First-principles data

## TaMoSe₄ [P6̄m2, #187]
PET-OMat-S (machine-learned potential) results
remark: doubtful: it includes the strain energy of another functional's geometry
E_form: -0.7 eV atom⁻¹

## TaNbP₂ [P6̄, #174]
DFT-PBEsol results
E_form: -0.5 eV atom⁻¹

## GaB₂Al₃P₆ [P31m, #157]
DFT-PBEsol results
E_form: -0.3 eV atom⁻¹

## Dy₃Fe₂Si₇ [Cmmm, #65]
DFT-PBE results
E_form: -0.6 eV atom⁻¹

## SnGeSiN₄ [Cm, #8]
DFT-r2SCAN results
E_form: -0.2 eV atom⁻¹

## LaAl₂C [P6₂22, #180]
DFT-PBE results
E_form: 0.0 eV atom⁻¹

## MgZnSe₂ [P3m1, #156]
optB88-vdW results
E_form: -1.0 eV atom⁻¹

## HfZr₂GeO₈ [Cm, #8]
vdW-DF2 results
E_form: -3.2 eV atom⁻¹

## sodium tellurate(VI) [Fddd, #70]
DFT-PBEsol results
remark: doubtful: it includes the strain energy of another functional's geometry
E_form: -1.4 eV atom⁻¹
measured: Na2TeO4 (phase not stated): formation enthalpy = -1270.7 kJ/mol (298 K)

## Ge₄WSnO₈ [P2/m, #10]
DFT-PBEsol results
E_form: -1.4 eV atom⁻¹

## Ta₂S₅ [Cmmm, #65]
MACE-MPA-0 (machine-learned potential) results
E_form: -0.6 eV atom⁻¹

## magnesium tin nitride [P3m1, #156]
revPBE results
E_form: -0.2 eV atom⁻¹

## C1b AuMnSn
DFT-PBEsol results
remark: doubtful: it includes the strain energy of another functional's geometry
E_form: 0.0 eV atom⁻¹

## ZrVP₂Cl₂, sheet
AM05 results
remark: doubtful: it includes the strain energy of another functional's geometry
E_form: -0.8 eV atom⁻¹

## AlTa [P3m1, #156]
PET-OMAD-S (machine-learned potential) results
E_form: 0.0 eV atom⁻¹
measured: AlTa (phase not stated): formation enthalpy = -19.2 kcal/mol (298 K)

## AlGaNAs [Pc, #7]
DFT-PBE results
E_form: -0.3 eV atom⁻¹

## SiGe₅P₈ [Pm, #6]
DFT-PBEsol results
E_form: 0.2 eV atom⁻¹

## Cu₂SnMoS₆ [R3, #146]
DFT-r2SCAN results
remark: doubtful: it includes the strain energy of another functional's geometry
E_form: -0.4 eV atom⁻¹

## Zr₄CdGeC₂ [P6̄m2, #187]
DFT-PBEsol results
E_form: -0.8 eV atom⁻¹

## Zr₂V₃Fe₉P₇ [P6̄, #174]
DFT-PBE results
E_form: -0.7 eV atom⁻¹

## ZnTlAlO₄ [R3m, #160]
PW91 results
E_form: -1.8 eV atom⁻¹

## Ti₄SiAl₃ [Cmmm, #65]
DFT-PBEsol results
E_form: -0.5 eV atom⁻¹

## Ba₂PbSnO₆ [P4/mmm, #123]
DFT-PBEsol results
E_form: -2.0 eV atom⁻¹

## K₂MgSnF₆ [C2/m, #12]
r²SCAN+rVV10 results
E_form: -3.0 eV atom⁻¹